Calculated properties

Within GGA-PBE, Zn2SiO4 (space group I-42d) is found to have a density of 4.50 g/cm³, an energy above competing phases of 26 meV/atom and a cohesive energy of 4.76 eV/atom. In experiments on Zn2SiO4 (willemite, R-3), the density is 4.04 g/cm³ (specific gravity of natural mineral).
Within r²SCAN, Cu2 S1 (space group #225) is found to have a density of 6.26 g/cm³, an energy above competing phases of 97 meV/atom, a cohesive energy of 3.71 eV/atom and a states at Fermi level of 0.01 per eV per atom. Measurements on it find a density of 5.6 g/cm³ (β, cubic CaF2 type). Measurements on Cu2 S1 (phase not stated) find a cohesive energy of 3.55 eV per atom (heats of formation).
Within r²SCAN, Nd1 Ru2 Si2 (space group #139) is found to have a density of 7.73 g/cm³, an energy above competing phases of -175 meV/atom and a states at Fermi level of 0.41 per eV per atom.
Within r²SCAN, Ba1 Hg2 O4 Sr1 (space group #58) is found to have a density of 6.53 g/cm³, an energy above competing phases of 9 meV/atom and a cohesive energy of 3.82 eV/atom.
Within r2SCAN+rVV10, VBrF (space group R-3m) is found to have a density of 4.66 g/cm³, an energy above competing phases of 156 meV/atom and a cohesive energy of 4.45 eV/atom.
Hg1 O2 Sr1 (space group #166) was studied in r²SCAN, where its density equals 6.58 g/cm³, its energy above competing phases equals -161 meV/atom and its cohesive energy equals 3.84 eV/atom.
Within r2SCAN+U+rVV10, Cr2 O6 Ta1 (space group #12) is found to have a density of 6.81 g/cm³ and an energy above competing phases of 14 meV/atom.
F6 Na2 Rb1 Sc1 (space group #173) was studied in r²SCAN, where its density equals 3.04 g/cm³, its energy above competing phases equals 54 meV/atom and its cohesive energy equals 4.72 eV/atom.